DFT results

compound; space group; case; theory; result
monoclinic Rb2MgHfS4; P2/c; (10-1) surface plane; r2SCAN+rVV10; "ionisation potential from a semi-local functional 4.63 eV; semilocal EA 2.19 eV"
orthorhombic BeGeAs2; Pna21; -; r2SCAN; formation energy -0.2 eV per atom
monoclinic NbWO5; P2/m; -; r2SCAN+U; magnetization M 0.0 Bohr magnetons per atom
trigonal Cu4S3; P-3m1; -; r2SCAN; magnetization M 0.0 Bohr magnetons per atom
orthorhombic Ti3IrO; Pnma; (121) surface plane; r2SCAN; surface energy per unit area 2.0 J/m²
rhombohedral Os2Ir3Pd2; R-3m; -; r2SCAN; "elastic shear modulus 154 GPa; Young's modulus 397 GPa"
BaCN2; Pa-3; -; r2SCAN+rVV10; volume 19 Å^3/atom
Ca3La2Ni6; R-3m; -; r2SCAN+rVV10; formation energy -0.2 eV per atom